At the scalar-relativistic LDA level, a free pair of neutral silicon and calcium atoms (lowest electronic state found, head-on collision, by centre-of-mass energy) (remark: not checked against measurements) shows a distance of closest approach r0 at E = 1 eV of 1.908 Å, a distance of closest approach r0 at E = 3 eV of 1.727 Å, a distance of closest approach r0 at E = 10 eV of 1.463 Å, a distance of closest approach r0 at E = 30 eV of 1.212 Å, a distance of closest approach r0 at E = 100 eV of 0.942 Å and a distance of closest approach r0 at E = 300 eV of 0.661 Å.

According to scalar-relativistic LDA, a free pair of neutral krypton and zirconium atoms (lowest electronic state found, head-on collision, by centre-of-mass energy) (remark: not checked against measurements) has a distance of closest approach r0 at E = 1000 eV of 0.632 Å and a distance of closest approach r0 at E = 3000 eV of 0.4536 Å.

According to scalar-relativistic ωB97M-V, a free pair of neutral manganese and rubidium atoms (lowest electronic state found, head-on collision, by centre-of-mass energy) (remark: not checked against measurements) has a distance of closest approach r0 at E = 1 eV of 2.634 Å, a distance of closest approach r0 at E = 3 eV of 2.065 Å, a distance of closest approach r0 at E = 10 eV of 1.635 Å, a distance of closest approach r0 at E = 30 eV of 1.331 Å, a distance of closest approach r0 at E = 100 eV of 1.040 Å and a distance of closest approach r0 at E = 300 eV of 0.805 Å.

According to scalar-relativistic CCSD(T), a free pair of neutral helium and sodium atoms (lowest electronic state found, head-on collision, by centre-of-mass energy) (remark: not checked against measurements) has a distance of closest approach r0 at E = 1 eV of 1.580 Å, a distance of closest approach r0 at E = 3 eV of 1.289 Å, a distance of closest approach r0 at E = 10 eV of 1.008 Å, a distance of closest approach r0 at E = 30 eV of 0.756 Å, a distance of closest approach r0 at E = 100 eV of 0.4537 Å and a distance of closest approach r0 at E = 300 eV of 0.2723 Å.

At the scalar-relativistic CCSD(T) level, a free pair of neutral helium and germanium atoms (lowest electronic state found, head-on collision, by centre-of-mass energy) (remark: not checked against measurements) shows a distance of closest approach r0 at E = 1000 eV of 0.2293 Å and a distance of closest approach r0 at E = 3000 eV of 0.1299 Å.

According to scalar-relativistic PBE0, a free pair of neutral fluorine and niobium atoms (lowest electronic state found, head-on collision, by centre-of-mass energy) (remark: not checked against measurements) has a distance of closest approach r0 at E = 1000 eV of 0.4518 Å and a distance of closest approach r0 at E = 3000 eV of 0.2956 Å.

At the scalar-relativistic CCSD(T) level, a free pair of neutral zinc and lanthanum atoms (lowest electronic state found, head-on collision, by centre-of-mass energy) (remark: not checked against measurements) shows a distance of closest approach r0 at E = 10 eV of 1.744 Å, a distance of closest approach r0 at E = 30 eV of 1.437 Å, a distance of closest approach r0 at E = 100 eV of 1.127 Å, a distance of closest approach r0 at E = 300 eV of 0.885 Å, a distance of closest approach r0 at E = 1000 eV of 0.651 Å and a distance of closest approach r0 at E = 3000 eV of 0.4635 Å.

At the scalar-relativistic MP2 level, a free pair of neutral cobalt and indium atoms (lowest electronic state found, head-on collision, by centre-of-mass energy) (remark: not checked against measurements) shows a distance of closest approach r0 at E = 100 eV of 1.094 Å and a distance of closest approach r0 at E = 300 eV of 0.847 Å.

At the scalar-relativistic LDA level, an isolated pair of neutral Zn atoms (lowest electronic state found, head-on collision, by centre-of-mass energy) (remark: not checked against measurements) shows a distance of closest approach r0 at E = 1 eV of 1.998 Å, a distance of closest approach r0 at E = 3 eV of 1.779 Å, a distance of closest approach r0 at E = 10 eV of 1.507 Å, a distance of closest approach r0 at E = 30 eV of 1.257 Å, a distance of closest approach r0 at E = 100 eV of 1.001 Å and a distance of closest approach r0 at E = 300 eV of 0.779 Å.

According to scalar-relativistic CCSD(T), a free pair of neutral sulfur and tungsten atoms (lowest electronic state found, head-on collision, by centre-of-mass energy) (remark: not checked against measurements; lacks spin-orbit coupling, which matters here) has a distance of closest approach r0 at E = 3 eV of 1.591 Å, a distance of closest approach r0 at E = 10 eV of 1.476 Å, a distance of closest approach r0 at E = 30 eV of 1.301 Å, a distance of closest approach r0 at E = 100 eV of 1.048 Å and a distance of closest approach r0 at E = 300 eV of 0.816 Å.

At the scalar-relativistic r2SCAN level, an isolated pair of neutral In and Os atoms (lowest electronic state found, head-on collision, by centre-of-mass energy) (remark: not checked against measurements; lacks spin-orbit coupling, which matters here) shows a distance of closest approach r0 at E = 1 eV of 2.023 Å, a distance of closest approach r0 at E = 3 eV of 1.929 Å, a distance of closest approach r0 at E = 10 eV of 1.746 Å, a distance of closest approach r0 at E = 30 eV of 1.520 Å and a distance of closest approach r0 at E = 100 eV of 1.239 Å.

According to scalar-relativistic CCSD(T), a free pair of neutral beryllium and titanium atoms (lowest electronic state found, head-on collision, by centre-of-mass energy) (remark: not checked against measurements) has a distance of closest approach r0 at E = 1000 eV of 0.2835 Å and a distance of closest approach r0 at E = 3000 eV of 0.1628 Å.

At the scalar-relativistic ωB97M-V level, a free pair of neutral carbon and rubidium atoms (lowest electronic state found, head-on collision, by centre-of-mass energy) (remark: not checked against measurements) shows a distance of closest approach r0 at E = 1 eV of 1.813 Å, a distance of closest approach r0 at E = 3 eV of 1.614 Å, a distance of closest approach r0 at E = 10 eV of 1.330 Å, a distance of closest approach r0 at E = 30 eV of 1.085 Å, a distance of closest approach r0 at E = 100 eV of 0.832 Å and a distance of closest approach r0 at E = 300 eV of 0.599 Å.

According to scalar-relativistic MP2, a free pair of neutral boron and gold atoms (lowest electronic state found, head-on collision, by centre-of-mass energy) (remark: not checked against measurements) has a distance of closest approach r0 at E = 1 eV of 1.404 Å, a distance of closest approach r0 at E = 3 eV of 1.351 Å, a distance of closest approach r0 at E = 10 eV of 1.231 Å, a distance of closest approach r0 at E = 30 eV of 1.059 Å, a distance of closest approach r0 at E = 100 eV of 0.838 Å and a distance of closest approach r0 at E = 300 eV of 0.635 Å.

According to scalar-relativistic Hartree-Fock, a free pair of neutral helium and thallium atoms (lowest electronic state found, head-on collision, by centre-of-mass energy) (remark: not checked against measurements) has a distance of closest approach r0 at E = 300 eV of 0.4907 Å, a distance of closest approach r0 at E = 1000 eV of 0.3107 Å and a distance of closest approach r0 at E = 3000 eV of 0.1883 Å.

At the scalar-relativistic Hartree-Fock level, a free pair of neutral tellurium and platinum atoms (lowest electronic state found, head-on collision, by centre-of-mass energy) (remark: not checked against measurements; lacks spin-orbit coupling, which matters here) shows a distance of closest approach r0 at E = 1 eV of 2.036 Å, a distance of closest approach r0 at E = 3 eV of 1.932 Å, a distance of closest approach r0 at E = 10 eV of 1.752 Å, a distance of closest approach r0 at E = 30 eV of 1.539 Å and a distance of closest approach r0 at E = 100 eV of 1.277 Å.

At the scalar-relativistic Hartree-Fock level, a free pair of neutral hydrogen and oxygen atoms (lowest electronic state found, head-on collision, by centre-of-mass energy) (remark: not checked against measurements) shows a distance of closest approach r0 at E = 1 eV of 0.685 Å, a distance of closest approach r0 at E = 3 eV of 0.644 Å, a distance of closest approach r0 at E = 10 eV of 0.557 Å, a distance of closest approach r0 at E = 30 eV of 0.442 Å, a distance of closest approach r0 at E = 100 eV of 0.2972 Å and a distance of closest approach r0 at E = 300 eV of 0.1726 Å.

According to scalar-relativistic r2SCAN, a free pair of neutral gallium and hafnium atoms (lowest electronic state found, head-on collision, by centre-of-mass energy) (remark: not checked against measurements) has a distance of closest approach r0 at E = 300 eV of 0.876 Å, a distance of closest approach r0 at E = 1000 eV of 0.656 Å and a distance of closest approach r0 at E = 3000 eV of 0.4809 Å.

At the scalar-relativistic CCSD(T) level, a free pair of neutral potassium and rubidium atoms (lowest electronic state found, head-on collision, by centre-of-mass energy) (remark: not checked against measurements) shows a distance of closest approach r0 at E = 1 eV of 2.535 Å, a distance of closest approach r0 at E = 3 eV of 2.198 Å, a distance of closest approach r0 at E = 10 eV of 1.822 Å, a distance of closest approach r0 at E = 30 eV of 1.475 Å, a distance of closest approach r0 at E = 100 eV of 1.103 Å and a distance of closest approach r0 at E = 300 eV of 0.813 Å.

At the scalar-relativistic LDA level, an isolated pair of neutral Na and V atoms (lowest electronic state found, head-on collision, by centre-of-mass energy) (remark: not checked against measurements) shows a distance of closest approach r0 at E = 1000 eV of 0.4101 Å and a distance of closest approach r0 at E = 3000 eV of 0.2573 Å.

At the scalar-relativistic PBE0 level, an isolated pair of neutral V and Ga atoms (lowest electronic state found, head-on collision, by centre-of-mass energy) (remark: not checked against measurements) shows a distance of closest approach r0 at E = 1000 eV of 0.527 Å and a distance of closest approach r0 at E = 3000 eV of 0.3695 Å.

According to scalar-relativistic PBE0, a free pair of neutral scandium and iridium atoms (lowest electronic state found, head-on collision, by centre-of-mass energy) (remark: not checked against measurements; lacks spin-orbit coupling, which matters here) has a distance of closest approach r0 at E = 1 eV of 1.571 Å, a distance of closest approach r0 at E = 3 eV of 1.528 Å, a distance of closest approach r0 at E = 10 eV of 1.425 Å, a distance of closest approach r0 at E = 30 eV of 1.272 Å and a distance of closest approach r0 at E = 100 eV of 1.056 Å.

According to scalar-relativistic Hartree-Fock, a free pair of neutral oxygen and technetium atoms (lowest electronic state found, head-on collision, by centre-of-mass energy) (remark: not checked against measurements) has a distance of closest approach r0 at E = 1000 eV of 0.4405 Å and a distance of closest approach r0 at E = 3000 eV of 0.2874 Å.

At the scalar-relativistic ωB97M-V level, a free pair of neutral neon atoms (lowest electronic state found, head-on collision, by centre-of-mass energy) (remark: the same calculation in r2SCAN missed its lab check on noble gases' repulsion below 80 eV) shows a distance of closest approach r0 at E = 1 eV of 1.784 Å, a distance of closest approach r0 at E = 3 eV of 1.550 Å, a distance of closest approach r0 at E = 10 eV of 1.289 Å, a distance of closest approach r0 at E = 30 eV of 1.046 Å, a distance of closest approach r0 at E = 100 eV of 0.689 Å and a distance of closest approach r0 at E = 300 eV of 0.4825 Å.

According to scalar-relativistic ωB97M-V, an isolated pair of neutral Br and Tl atoms (lowest electronic state found, head-on collision, by centre-of-mass energy) (remark: not checked against measurements; lacks spin-orbit coupling, which matters here) has a distance of closest approach r0 at E = 1 eV of 1.946 Å, a distance of closest approach r0 at E = 3 eV of 1.870 Å, a distance of closest approach r0 at E = 10 eV of 1.705 Å, a distance of closest approach r0 at E = 30 eV of 1.482 Å and a distance of closest approach r0 at E = 100 eV of 1.202 Å.

At the scalar-relativistic PBE0 level, a free pair of neutral vanadium and yttrium atoms (lowest electronic state found, head-on collision, by centre-of-mass energy) (remark: not checked against measurements) shows a distance of closest approach r0 at E = 1 eV of 1.811 Å, a distance of closest approach r0 at E = 3 eV of 1.683 Å, a distance of closest approach r0 at E = 10 eV of 1.493 Å, a distance of closest approach r0 at E = 30 eV of 1.284 Å, a distance of closest approach r0 at E = 100 eV of 1.032 Å and a distance of closest approach r0 at E = 300 eV of 0.805 Å.

At the scalar-relativistic LDA level, an isolated pair of neutral O and Ru atoms (lowest electronic state found, head-on collision, by centre-of-mass energy) (remark: not checked against measurements) shows a distance of closest approach r0 at E = 1000 eV of 0.4418 Å and a distance of closest approach r0 at E = 3000 eV of 0.2886 Å.

According to scalar-relativistic LDA, a free pair of neutral chlorine and cesium atoms (lowest electronic state found, head-on collision, by centre-of-mass energy) (remark: not checked against measurements) has a distance of closest approach r0 at E = 1000 eV of 0.591 Å and a distance of closest approach r0 at E = 3000 eV of 0.3998 Å.

According to scalar-relativistic Hartree-Fock, a free pair of neutral sulfur and technetium atoms (lowest electronic state found, head-on collision, by centre-of-mass energy) (remark: not checked against measurements) has a distance of closest approach r0 at E = 1000 eV of 0.542 Å and a distance of closest approach r0 at E = 3000 eV of 0.370 Å.

According to scalar-relativistic LDA, a free pair of neutral argon and zinc atoms (lowest electronic state found, head-on collision, by centre-of-mass energy) (remark: not checked against measurements) has a distance of closest approach r0 at E = 1000 eV of 0.506 Å and a distance of closest approach r0 at E = 3000 eV of 0.3364 Å.

According to scalar-relativistic r2SCAN, a free pair of neutral vanadium and barium atoms (lowest electronic state found, head-on collision, by centre-of-mass energy) (remark: not checked against measurements) has a distance of closest approach r0 at E = 300 eV of 0.866 Å, a distance of closest approach r0 at E = 1000 eV of 0.615 Å and a distance of closest approach r0 at E = 3000 eV of 0.4379 Å.

At the scalar-relativistic r2SCAN level, an isolated pair of neutral Li and Ir atoms (lowest electronic state found, head-on collision, by centre-of-mass energy) (remark: not checked against measurements; lacks spin-orbit coupling, which matters here) shows a distance of closest approach r0 at E = 1 eV of 1.543 Å, a distance of closest approach r0 at E = 3 eV of 1.415 Å, a distance of closest approach r0 at E = 10 eV of 1.199 Å, a distance of closest approach r0 at E = 30 eV of 0.971 Å and a distance of closest approach r0 at E = 100 eV of 0.736 Å.